Computed values

r2SCAN+rVV10 run on Sr8AgN2 (space group C2/m) finished: average partial charge on strontium by Bader partitioning = 0.76 e, average partial charge on silver by Bader partitioning = -1.85 e, average partial charge on nitrogen by Bader partitioning = -2.11 e